Computed values

SrP2 (P21/c), electrons | HSE06 with spin–orbit coupling | thermoelectric power at room temperature and a carrier density of 1e+18 cm⁻³: -424 μV K⁻¹ | thermoelectric power at room temperature and a carrier density of 1e+19 cm⁻³: -232 μV K⁻¹ | thermoelectric power at room temperature and a carrier density of 1e+20 cm⁻³: -79 μV K⁻¹ | thermoelectric power at room temperature and a carrier density of 1e+21 cm⁻³: -45 μV K⁻¹